Calculated properties

formula	symmetry	method	shear modulus [GPa]	Young's modulus [GPa]
pyrite-type CdSe₂	-	r²SCAN	21	57
intermetallic LiNi₄Zn₃	Pmmm	r²SCAN	52	139